GGA-PBEsol predicts that LaMnSiN (P4/nmm) has a cell parameter a of 3.771 Å, a c lattice constant of 8.560 Å, a density of 6.438 g/cm^3, a nearest-neighbor distance averaged over all atoms of 2.093 Å, a shortest Si–neighbor distance in the first coordination shell of 1.786 Å and a first-shell Si bond distance (max.) of 1.786 Å.

r²SCAN gives monostrontium ruthenate (Imma) (-1% biaxial strain in the (010) plane) a cell parameter a of 5.479 Å, a b-axis length of 7.879 Å, a c lattice constant of 5.574 Å, a density of 6.533 g/cm^3, a nearest-neighbor distance averaged over all atoms of 2.077 Å and a shortest Ru–neighbor distance in the first coordination shell of 1.972 Å. When unstrained SrRuO3 (orthorhombic, Pnma) is measured, the density is 6.484 g/cm³.

GGA-PBEsol gives NiPtFeMn (P4mm) (at 6 GPa) (remark: not the ground state) a cell parameter a of 3.012 Å, a c lattice constant of 5.457 Å, a density of 12.22 g/cm^3, a nearest-neighbor distance averaged over all atoms of 2.493 Å, a shortest Ni–neighbor distance in the first coordination shell of 2.450 Å and a first-shell Ni bond distance (max.) of 3.012 Å.

r²SCAN predicts that TiWPt2Al4 (Pmm2) has a cell parameter a of 3.864 Å, a b-axis length of 4.016 Å, a c lattice constant of 7.814 Å, a density of 9.996 g/cm^3, a nearest-neighbor distance averaged over all atoms of 2.656 Å and a shortest Pt–neighbor distance in the first coordination shell of 2.613 Å.

HSE gives Sr2MgO2I2 (C2/m) a cell parameter a of 12.13 Å, a b-axis length of 4.143 Å, a c lattice constant of 8.301 Å, a density of 4.554 g/cm^3, a nearest-neighbor distance averaged over all atoms of 2.424 Å and a β angle of the conventional unit cell of 121.9 degrees.

GGA-PBEsol gives mercuric telluride (P6_3/mmc) (at 1 GPa) (remark: doubtful: the k-mesh, or the interpolation on it, may be too coarse) a cell parameter a of 4.839 Å, a c lattice constant of 6.447 Å, a nearest-neighbor distance averaged over all atoms of 2.794 Å, a shortest Te–neighbor distance in the first coordination shell of 2.794 Å and a first-shell Te bond distance (max.) of 2.794 Å.

GGA-PBEsol predicts that Sr2Rh4NiSb3 (P-4m2) has a cell parameter a of 4.346 Å, a c lattice constant of 10.73 Å, a density of 8.283 g/cm^3 and a nearest-neighbor distance averaged over all atoms of 2.721 Å.

r²SCAN predicts that AgMoZr2 (P4/mmm) has a cell parameter a of 3.400 Å, a c lattice constant of 6.732 Å, a density of 8.241 g/cm^3 and a nearest-neighbor distance averaged over all atoms of 2.898 Å.

GGA-PBEsol gives CuRu9Fe2 (P4/mmm) (+1.5% biaxial strain in the (001) plane) a cell parameter a of 3.760 Å, a c lattice constant of 10.99 Å, a density of 11.60 g/cm^3, a nearest-neighbor distance averaged over all atoms of 2.594 Å, a shortest Ru–neighbor distance in the first coordination shell of 2.566 Å and a first-shell Ru bond distance (max.) of 2.664 Å.

r2SCAN+D3(BJ) gives arsenic(III) selenide (Pnma) a cell parameter a of 11.74 Å, a b-axis length of 3.710 Å, a c lattice constant of 11.33 Å, a density of 5.203 g/cm^3 and a nearest-neighbor distance averaged over all atoms of 2.425 Å. When As2Se3 (amorphous, glass) is measured, the density is 4.69 g/cm³.

GGA-PBEsol predicts that AuSmGe (Cmc2_1) (-1% biaxial strain in the (0001) plane) has a cell parameter a of 4.391 Å, a b-axis length of 7.611 Å, a c lattice constant of 7.831 Å, a density of 10.66 g/cm^3, a nearest-neighbor distance averaged over all atoms of 2.734 Å and a shortest Au–neighbor distance in the first coordination shell of 2.554 Å.

r2SCAN+D3(BJ) predicts that Sb3Ga3N5As (P3m1) (+1% biaxial strain in the (0001) plane) has a cell parameter a of 3.276 Å, a c lattice constant of 22.79 Å, a density of 5.639 g/cm^3, a nearest-neighbor distance averaged over all atoms of 2.055 Å, a shortest Sb–neighbor distance in the first coordination shell of 2.145 Å and a first-shell Sb bond distance (max.) of 2.251 Å.